DFT results

formula & symmetry & case & theory & result \\
\hline
TiV2C & P4/nmm & (112) surface plane & r2SCAN & surface energy per unit area 2.37 J/m^2 \\
Fe3Pt8Al & C2/m & - & r2SCAN & lowest energy among non-FM spin configurations, referenced to FM 19 meV per magnetic atom \\
BiFe2SbO6 & Cmc21 & - & r²SCAN+U & magnetic moment per atom 0.00 μB/atom \\
TiCrSi2 & Cmce & - & r2SCAN & theoretical bandgap energy 0.00 eV \\